DFT results

Formula	Symmetry	Case	Method	Remark	Result	experiment
hydrogenated amorphous silicon carbonitride (SiCN:H) with 39% H (modelled as Si36N22C28H54)	-	reaction Si-CH3 + H2O → Si-OH + CH4 of one molecule with one Si-CH3 bond, at one 1.87 Å bond picked for a low transition state, with the attacked Si bonded to 2 N and 2 C, and the leaving C to 3 H and 1 Si at angles of 109°, 110° and 114° to the bond	r2SCAN on r2SCAN+rVV10 geometries	barely checked against measurements; the glass is a bond-switching model; probably about 0.2 eV too low, to judge by coupled cluster on molecules	ΔE‡ (relative to the separated gas molecule and glass) 1.53 eV; ΔE‡ relative to the molecule's lowest minimum beside the bond 1.93 eV	-
reaction Ni(tmeda)* → Ni* + tmeda* on Ni/Si-terminated NiSi(111)	-	tmeda: tetramethylethylenediamine	rev-vdW-DF2	this method missed its lab check	barrier height from the adsorbed reactant to the transition state 0.95 eV	-
SiF3I(a) → SiF2I(a) + F(a) on CoSi(100)-Co/Si	-	-	harmonic transition-state theory on RPBE//rev-vdW-DF2	the path may rise further; only an estimate, as no saddle converged	200 °C forward rate constant, log10(k/s⁻¹) 1.3; 300 °C forward rate constant, log10(k/s⁻¹) 3.2; 400 °C forward rate constant, log10(k/s⁻¹) 4.6; log10 of the reverse rate constant in s⁻¹ at 300 °C, per site at unit coverages -3.4; common logarithm of the reaction probability per molecule striking the surface from the gas at 300 °C -13.1	-
zinc-blende GeSi	-	niobium substituting for silicon, ordered model, q = -1, spin moment 2 μB	HSE06 (partly with r2SCAN force constants) + T-matrix	not checked against measurements; leaves out scattering by the defect's spin or reorientation; from a small supercell, whose images affect the defect strongly; the real, disordered material conducts heat much less well	resonant frequency of phonon–defect scattering 2.0 THz	-
a 4-atom Ag cluster on α-cristobalite SiO2(101) with 4.9 single silanols per nm²	-	lowest heaped or upright form	r2SCAN+rVV10	-	shortest Ag-Ag distance in the cluster 2.57 Å; distance to the nearest surface O atom 2.31 Å; cluster charge by Bader (QTAIM) partitioning 0.12 e; μ_spin(cluster), Hirshfeld 0.0 μ_B; cluster/support interaction energy with the isolated cluster kept at its adsorbed geometry (positive for attraction) 1.34 eV	-
the fourth transition state in the aqueous cleavage of the Hf-O bond of Hf(OH)3-OHf(OH)3 (a cluster model of HfO2) by HF2⁻	-	2 further explicit waters, etchant at 1 mol/L, a path on which the metal first binds the new group; at this point: Hf-O breaks	ωB97M-V/SMD//B3LYP-D4	-	Wiberg bond order between the central Hf and the leaving O 0.05; IAO partial charge of the central Hf 1.85 e; q_IAO(leaving O) -0.90 e	-
β-Si3N4(0001) with 6.0 F and 6.0 NH per nm²	-	surface N atom (bonded to 2 Si, and to F of the adsorbate; 2.8 Å below the adsorbate-free surface's top heavy atom) beside reacted F2 (split into F (on N) and F (on Si)), θ = 0.67 nm⁻²	r2SCAN on r2SCAN+rVV10 geometries	other products may be lower	Bader effective charge of nitrogen in the ground state -1.20 e	-
cyclo[CCCCH(O)CHCH] adsorbed on Mo(321)	-	-	rev-vdW-DF2	-	minimum adsorbate–surface O–Mo distance 2.10 Å; minimum adsorbate–surface C–Mo distance 2.10 Å; adsorbate O–C bond length 1.47 Å; longest C–C bond in the adsorbed species 1.58 Å	-
amorphous In-Zn oxide (In:Zn = 1:3)	-	O atom (bonded to 2 In and 1 Zn; to 2 In and 2 Zn without the defect; 2.54 Å from the defect) at an O vacancy holding one H (charge +1; as H on metal; the missing O was bonded to 2 In and 2 Zn; nearest metals Zn at 1.8 Å, Zn at 2.3 Å, In at 2.5 Å, In at 2.6 Å and Zn at 2.8 Å)	LAK on r2SCAN geometries	such values missed their lab check; a learned potential made the glass	C_Q (e²qQ/h) of ¹⁷O 4.32 MHz	-
Ti-substituted Hf0.5Zr0.5O2 with the tetragonal P42/nmc structure and an Ti cation fraction of 6.25%	-	-1% biaxial strain relative to the polar phase's (001) plane, lowest-energy orientation for this phase, one Hf15Zr15Ti2O64 SQS cell	DFT (r2SCAN)	the same calculation in r2SCAN+rVV10 missed its lab check; the tetragonal cell has distorted in this method	film energy relative to the polar orthorhombic phase (Pca2_1) film 40.4 meV per formula unit	-
gas-phase reaction GaMe2(nPr) → GaHMe2 + propene	-	-	transition-state theory on CCSD(T)//PBE0-D3(BJ)	not checked against measurements	log10 k∞ (s⁻¹) at 200 °C -3.1; log10 k∞ (s⁻¹) at 300 °C -0.3; log10 k∞ (s⁻¹) at 400 °C 1.7	-
[Fe(C2H9N2)(OH)(H2O)4]³⁺(aq) + C2H8N2(aq) ⇌ [Fe(C2H8N2)2(H2O)2]³⁺(aq) + 3 H2O	-	ligand, in any protonation state: ethylenediamine	LC-ωPBE-D3(BJ)/SMD//B3LYP-D4 with no outer waters	the same calculation in ωB97M-V/SMD missed its lab check; the method's mean absolute error on like measurements is 8.8 log units	log K for binding at 25 °C 16.4	-
bare Cu(111) versus amorphous SiO2 with 4.1 OH per nm²	-	initial uptake of AlCl3 after the inhibitor (dimethylamino)trimethylsilane (100 Pa; a full layer wherever it stays), precursor at 10 Pa	transition-state theory on r2SCAN+rVV10 (no better than guessing on published processes)	this method missed its lab check on sticking probabilities; first steps on ideal surfaces, not a film's selectivity; one patch of a glass that a learned potential made; the reference surface relaxed to a lower form; the slab has a lower form; this approach missed its lab check on selectivity; uptake on Cu(111) may be too high; uptake on SiO2 may be too high	log10 of the Cu(111)/SiO2 uptake rate ratio at 150 °C 9.0	-
gaseous Si(iBu)Cl2	-	name: dichloro(isobutyl)silicon	B2GP-PLYP-D3(BJ)//ωB97X-D3(BJ)	-	adiabatic electron affinity 2.14 eV	-
VF5 (vanadium pentafluoride)	No. 62	-	rev-vdW-DF2	not checked against measurements; has imaginary modes	E_form -2.78 eV/atom	formation enthalpy = -1481 kJ/mol (orthorhombic)
O adatom on free-standing monolayer 2H-MoSe2	-	-	hybrid DFT (HSE06)	the same atoms are lower as another defect; such sites, shapes and spins missed their lab check	net spin polarization N_↑ − N_↓ in the 0 charge state 0.0 μ_B; distance from O to the nearest Se atom, charge state q = 0 1.64 Å; h_O above the outer atomic plane (q = 0) 1.51 Å; q_Bader(O), charge state 0 -0.99 e; net spin polarization N_↑ − N_↓ in the -1 charge state 1 μ_B; distance from O to the nearest Se atom, charge state q = -1 1.64 Å	-